[DFT-r2SCAN] Y3C4S in P4/mmm, no. 123: net magnetization = 0.00 μB/atom
[DFT-r2SCAN] Lu2Ti2O5Se2 in P3m1, no. 156: formation enthalpy = -2.83 eV/atom
[r2SCAN+rVV10] KOsO3F3 in R3, no. 146: mass per unit volume = 4.91 g/cm3, formation energy with respect to competing phases = -51 meV per atom, cohesive energy Ec = 4.46 eV/atom
[DFT-r2SCAN] KMnFeSe3 in C2221, no. 20: net magnetization = 0.00 μB/atom
[r2SCAN+rVV10] Li4CoO2F3 in R-3m, no spin: volume per atom = 7.9 A^3/atom
[r2SCAN+U] La2FeAlO6 in Cmmm: net magnetization = 0.00 μB/atom
[rev-vdW-DF2] BaPbO2 in Fdd2, no. 43: mass per unit volume = 7.86 g/cm3, formation energy with respect to competing phases = 39 meV per atom
[DFT-r2SCAN] SmIrIn in P-62m, no. 189: volume per atom = 21.9 A^3/atom
[r2SCAN+U+rVV10] MnMoO4 in I41/a, no. 88: mass per unit volume = 5.27 g/cm3, formation energy with respect to competing phases = 37 meV per atom [measured: MnMoO4 (C2/m): density 4.05 g/cm³]
[DFT-PBE] TlBiO2 in C2/c, no. 15: mass per unit volume = 7.51 g/cm3, formation energy with respect to competing phases = -2 meV per atom, cohesive energy Ec = 3.65 eV/atom
[r2SCAN+rVV10] Tl2InReO6 in Fm-3m, no. 225: mass per unit volume = 9.97 g/cm3, formation energy with respect to competing phases = 78 meV per atom, cohesive energy Ec = 4.75 eV/atom
[r2SCAN+D4] P4O9 in R-3: mass per unit volume = 2.60 g/cm3